Computed values

According to WC, an Au$_2$Ag(010) slab (space group Immm) (6.1 Å thick film) has a mean density of states in a window of roughly ±0.2 eV centred on E$_F$ of 0.281 states/eV per atom.

At the LDA level, ε-Ti2N (space group P42/mnm) shows a mean density of states in a window of roughly ±0.2 eV centred on E$_F$ of 0.491 states/eV per atom.